{"compound": "orthorhombic BaSi₂", "system": "temperature: 300, doping: 20", "method": "a constant relaxation time in r2SCAN with spin-orbit coupling", "n-type Seebeck coefficient S (CRTA, n = 10²⁰ cm⁻³, T = 300 K) [μV/K]": -177, "S (p-type, 10²⁰ cm⁻³, 300 K, constant τ) [μV/K]": 129}